DFT results

According to LAK on r²SCAN geometries, an O atom (of a hydroxyl; neighbours Ga at 1.97 Å (which has 5 O), In at 2.22 Å (6 O), In at 2.47 Å (6 O); H at 0.975 Å; 0.97 Å from the defect) at interstitial H (charge +1; as a hydroxyl; nearest metals Ga at 2.4 Å, In at 2.6 Å, Ga at 2.7 Å, Ga at 2.7 Å and In at 3.2 Å) in amorphous In-Ga-Zn-O (In:Ga:Zn = 3:2:1) (remark: such values missed their lab check; a learned potential made the glass; the sign means little, as η is near 1) has a quadrupole coupling C_Q of ¹⁷O of -6.11 MHz and a field-gradient asymmetry η of 0.78. According to HSE, Cd on the Ga site adjacent to Si on the Ga site in wurtzite GaN (charge +1, spin 1/2, about C1 symmetry, nucleus: N with 3 Ga at 1.95 Å and 1 Cd at 2.27 Å, with the most spin) has a net p spin on the atom (in its PAW sphere) of 0.390 electrons. According to HSE, the C_Si defect near the SiO2/4H-SiC interface, polar-face model 3 (SiO2/4H-SiC(0001) (Si face) interface 1, site in the 4H-SiC 3.2 Å from the interface, 4 C neighbours) (remark: one site in one model; shallow levels aren't counted) has a stable charge with the Fermi level at the VBM of 4H-SiC of 1 e and a stable charge with the Fermi level at the CBM of 4H-SiC of -1 e. At the DD-PBE0 on r²SCAN geometries level, interstitial Rh in a-C:H (36 at.% H) (charge state -1, EF at midgap, averaged over the lowest-energy site of each cell) (remark: not checked against measurements; the glass is a bond-switching model; the glass settled further in some cells) shows a solution energy (against a free Rh atom) of -2.30 eV. According to r²SCAN+rVV10//rev-vdW-DF2, the Co(CH2CHCH2)(CO)3 adsorbate on the CoSi(100) slab with mixed Co–Si termination and a pre-existing Cl adlayer of 6.4 atoms/nm² (cell cross-section 1.56 nm^2) (remark: the same calculation in rev-vdW-DF2 missed its lab check on clean surfaces; the surface itself rearranges; the energy of spin polarization is rev-vdW-DF2's; the layer rearranges into a higher form than its reference, and a lower one may exist; an adsorbed state may be short-lived; the slab's lower magnetic state isn't used) has a change in adsorption energy from the clean surface (positive if weaker) of 1.47 eV. At the HSE06-D3(BJ)//r²SCAN+rVV10 level, the reaction NH3(g) → NH2* + H* (dissociative adsorption; NH2 goes to the Ga atom and H to the N atom) at two bonded surface atoms (bare Ga and bare N) on clean GaN(10-10) with one Mg atom substituted at the nearest same-type surface site not bonded to the reaction site (periodic surface cell, 1.32 nm²) (remark: r2SCAN+rVV10 missed its lab check on barriers; the adsorbed state is at another site) shows an activation barrier (from the adsorbed state) of 0.91 eV. According to B3LYP-D4/C-PCM, the aqueous cleavage of the Si-H bond of SiH(CH3)2-H (a cluster model of hydrogen-rich SiC or SiCO) by F⁻ (explicit solvation by 3 further H2O, 1 mol dm⁻³ etchant, by an associative mechanism) (remark: this method missed its lab check) has a Gibbs energy rise at 25 °C (between the two points that set ωB97M-V's barrier) of 113.3 kJ/mol. At the RPBE-D3(0) on r²SCAN+rVV10 geometries level, one H2 molecule on free-standing graphene with a trivacancy (remark: r2SCAN+rVV10 missed its lab check on the few such cases measured; bonds of the sheet break open; one such state, which may not be the lowest) shows an energy relative to the free gas (dissociated and chemisorbed) of -2.64 eV.